First-principles data

compound; symmetry; method; calculated minimum direct band gap [eV]
FeV2O4; Fd-3m; HSE06; 2.17